Simulation summary

reduced-density amorphous InGaZnO₄ (ρ = 4.75 g cm⁻³), Zn atom (bonded to 4 O; 2.51 Å from the defect) at interstitial H (charge +1; as a hydroxyl; nearest metals Zn at 2.5 Å, In at 2.6 Å, Ga at 2.6 Å, Zn at 2.6 Å and Zn at 2.8 Å)
functional: LAK on r2SCAN geometries
remark: such values missed their lab check; a learned potential made the glass; includes a lasting rearrangement of the glass
⁶⁷Zn NMR quadrupolar coupling parameter C_Q: -37.8 MHz